Computed values

We ran SevenNet-0 (machine-learned potential) on MgHfNiCu in F-43m and found that its bulk modulus K is 126 GPa. We ran DFT-PBEsol on a (110) film of Cs2LiFeCl6 (about 14 Å thick, with Br for the outermost Cl) and found that its electron affinity is 5.7 eV.